DFT results

crystal & space group & method & volume [Å³ per atom] \\
\hline
Gd2CdGe2 & P4/mbm & r²SCAN & 23 \\